1. Cs3NaCuSiAs3 (P-6): HSE computed least direct gap 1.24 eV, computed band gap with spin-orbit coupling 1.11 eV